Simulation summary

Li8TeSe3O16 in #3, neutral missing Li atom (site 2 of 5), 28-atom host supercell by WC -> total magnetic moment per cell 1 μ_B, largest local spin magnetic moment μ_spin 0.365 μ_B
SrAlSi2 in P-3m1, neutral Al vacancy, 32-atom cell by r2SCAN -> near-Fermi-level density of states (DOS, window half-width ≈ 0.4 eV) 0.281 states/eV per atom
CsNdHgSe3 in Cmcm, K substituting for Cs, 1 in 6 by HSE03 -> total magnetic moment per cell 18 μ_B, largest local spin magnetic moment μ_spin 3.032 μ_B
Hg3Zn12S3As2Se10 in #8, middle pair by PBEsol -> computed max. energy gap near E_F 0.431 eV, computed HOMO-LUMO gap 0.000 eV